Calculated properties

When hexagonal Co₃HfB₂ (P6/mmm) is calculated with r2SCAN+rVV10, the net magnetic moment μ is 0.00 μ_B/atom.
We ran r²SCAN on orthorhombic copper zinc silicon sulfide and found that its crystal density is 4.04 g/cm3, its ΔE vs. competing phases is -15 meV/atom and its E_coh is 3.89 eV/atom. In experiments on Cu2ZnSiS4 (Pmn21), the density is 3.968 g/cm³ (wurtz-stannite, 300 K, X-ray).
We ran r²SCAN on UFeAl2 (Cmcm) and found that its E_form is -0.28 eV/atom.
We ran r2SCAN+rVV10 on tetragonal AlCuFe (P4/nmm) and found that its E_form is -0.20 eV/atom.